DFT results

VFeSb [#194]; r2SCAN+rVV10; computed band gap: 0.00 eV
ZrTiSe$_{4}$ [#10], bismuth-on-selenium substitution (next to 2 Ti and 1 Zr), 1 out of 16; HSE06+D3(BJ); density of states within about 0.4 eV of the Fermi level: 0.224 states/eV per atom
K$_{2}$SrCd$_{2}$O$_{4}$ [#12], (010) face, t$_{film}$ = 5.6 Å; DFT (PBEsol); electron affinity: 2.39 eV
HfZrAg [#107], (100) face, t$_{film}$ = 8.0 Å; r2SCAN+D3(BJ)-ATM+SOC (remark: doubtful: it includes the strain energy of another functional's geometry); surface energy: 2.16 J/m²
Ta$_{7}$Mo$_{5}$ [#65], scandium-on-tantalum substitution (next to 8 Ta), 1 out of 14; hybrid DFT (HSE06); density of states within about 0.4 eV of the Fermi level: 0.683 states/eV per atom
PbCd$_{2}$STe$_{2}$ [#156], (11$\bar{2}$0) face, t$_{film}$ = 4.7 Å; sX-LDA; electron affinity: 3.33 eV
Ca7ZnRu2O12 [R32]; DFT (r2SCAN); net magnetic moment: 0.18 μB per atom
Ba$_{2}$CaB$_{2}$S$_{6}$ [#12], phosphorus-on-sulfur substitution (site 1 of 2), 1 out of 18; optB88-vdW (remark: doubtful: it includes the strain energy of another functional's geometry); substitution energy: 2.66 eV
Ta$_{2}$Ti$_{3}$C$_{5}$ [#71], (001) face, t$_{film}$ = 7.7 Å; DFT (PBEsol); surface energy: 3.63 J/m²
KCrSeTe [#160]; DFT (r2SCAN); lattice constant a: 3.989 Å; lattice constant c: 23.08 Å
Mg$_{2}$PN$_{3}$ [#36], cobalt-on-phosphorus substitution, x_Co = 8.33%; hybrid DFT (HSE06); lattice constant a: 9.719 Å; lattice constant b: 5.653 Å; lattice constant c: 4.721 Å; mean distance from the doped site to its 4 nearest neighbours: 1.741 Å; change in volume per atom: 0.571 %
PdAu$_{2}$Sn$_{2}$Sb$_{2}$ [#12], (110) face, t$_{film}$ = 7.9 Å; DFT (r2SCAN); work function: 4.50 eV
HgZn$_{3}$S$_{3}$Te [#156]; PET-OMat-S (machine-learned potential); lowest optical phonon at the zone centre (negative if imaginary): 32.41 cm⁻¹
MgBe$_{2}$S$_{3}$ [#9], (010) face, t$_{film}$ = 10.9 Å; WC; ionization potential: 6.21 eV
Y$_{3}$ZnN [#62]; DFT (PBEsol); lattice constant a: 6.689 Å; lattice constant b: 9.352 Å; lattice constant c: 6.593 Å
NbSn$_{2}$S$_{5}$Se [#1], gallium-on-tin substitution (next to 6 S), 1 out of 8; r2SCAN+D3(BJ); lattice constant a: 3.586 Å; lattice constant b: 5.900 Å; lattice constant c: 9.900 Å; mean distance from the doped site to its 6 nearest neighbours: 2.526 Å; change in volume per atom: -0.662 %
Zr$_{4}$RuRh [#123], (110) face, t$_{film}$ = 6.9 Å; DFT (r2SCAN); surface energy: 1.81 J/m²
Pt$_{7}$Ag$_{2}$ [#162]; PET-MAD-S 1.6 (machine-learned potential); lowest optical phonon at the zone centre (negative if imaginary): 53.32 cm⁻¹
MgAgZn2 [I-4m2], neutral Zn vacancy (site 1 of 2), 32-atom cell; DFT (PBEsol) (remark: doubtful); density of states within about 0.4 eV of the Fermi level: 0.270 states/eV per atom
ScPt$_{2}$In [#225], (110) face, t$_{film}$ = 11.5 Å; r2SCAN+SOC; work function: 4.18 eV
ZrCrAlC [P-6m2], (11-20) surface, 6.1 Å film; DFT (r2SCAN) (remark: doubtful: it includes the strain energy of another functional's geometry); surface energy: 1.99 J/m²
Ta$_{2}$VW$_{3}$ [#123], (110) face, t$_{film}$ = 4.5 Å; HSE12s; work function: 4.76 eV
HgZn$_{4}$Te$_{5}$ [#44], (010) face, t$_{film}$ = 10.9 Å; DFT (LDA); electron affinity: 3.97 eV
MoCo$_{4}$Pt [#216], neutral antisite molybdenum on the platinum sublattice, supercell size: 24 atoms, reference: pure elements; r2SCAN-L (remark: doubtful: it includes the strain energy of another functional's geometry); formation energy: 0.09 eV
gallium monosulfide [#166], tungsten-on-gallium substitution, 1 out of 14; rVV10; net spin moment of the cell: 1 μB; largest spin moment on one atom: 0.518 μB
K2Li3Br5 [C2/m]; hybrid DFT (HSE06); lattice constant a: 14.54 Å; lattice constant b: 4.233 Å; lattice constant c: 10.16 Å; density: 2.980 g/cm³; mean distance to the nearest neighbour: 2.706 Å; β of the conventional cell: 117.3 °
Cu4Ga3FeS8 [C2]; DFT (PBEsol) (remark: doubtful: it relaxed to a cell whose proportions differ from the given one's by over 8%); formation energy: -0.54 eV per atom
AlB2-type TaB2 [P6/mmm], Te substituting for B, 1 in 16; HSEsol; density of states within about 0.4 eV of the Fermi level: 0.290 states/eV per atom
diphosphorus pentasulfide [#15], arsenic-on-sulfur substitution (site 2 of 3), 1 out of 40; DFT (LDA); net spin moment of the cell: 1 μB; largest spin moment on one atom: 0.489 μB
Sn$_{4}$S$_{4}$Se$_{3}$Te [#6], neutral interstitial lithium atom, simulation box of 24 atoms; r2SCAN+D3(BJ); density of states within about 0.4 eV of the Fermi level: 0.173 states/eV per atom
rhombohedral neodymium oxide fluoride, (11$\bar{2}$0) face, t$_{film}$ = 5.9 Å; DFT (PBEsol) (remark: doubtful: the run may have ended in a false, metastable or unconverged electronic or spin state); ionization potential: 2.88 eV
Ga$_{4}$PAsSb$_{2}$ [#82], nitrogen-on-phosphorus substitution, 1 out of 4; DFT (PBEsol); computed gap between filled and empty levels: 0.099 eV